DFT results

1. 4H-SiC (space group P6_3mc), fluorine interstitial next to sulfur at the carbon position (F_i–S_C), 4H polytype, charge 0, spin 1/2, on the hexagonal site of C, about Cs symmetry, nucleus: Si with 3 C at 1.84 to 1.85 Å and 1 S at 2.16 Å, with the most spin: HSE (remark: probably depends on the cell's size; the isotropic part lacks core polarization) isotropic ²⁹Si hyperfine parameter A_iso -41.7 MHz, anisotropic ²⁹Si hyperfine constant b (A∥ = a + 2b) -20.9 MHz
2. Si, substitutional antimony impurity next to a substitutional gold impurity (SbSi–AuSi), charge +1, spin 1/2, about Cs symmetry, nucleus: Si with 3 Si at 2.31 to 2.40 Å and 1 Au at 2.41 Å, 4.02 Å from the atom with the most spin, mean of 2 alike: PBEsol on HSE06 geometries (remark: the ground state is unsure; the isotropic part lacks core polarization) isotropic ²⁹Si hyperfine parameter A_iso -9.85 MHz, anisotropic ²⁹Si hyperfine constant b (A∥ = a + 2b) -5.23 MHz
3. beta-Si3N4 (space group P6_3/m), osmium at the silicon position (OsSi), charge +2, spin 1, about Cs symmetry, nucleus: Si with 4 N at 1.71 to 1.76 Å, 3.02 Å from the atom with the most spin, mean of 2 alike: DD-PBE0 on HSE06 geometries (remark: the ground state is unsure; the isotropic part lacks core polarization) isotropic ²⁹Si hyperfine parameter A_iso -4.37 MHz, anisotropic ²⁹Si hyperfine constant b (A∥ = a + 2b) -1.17 MHz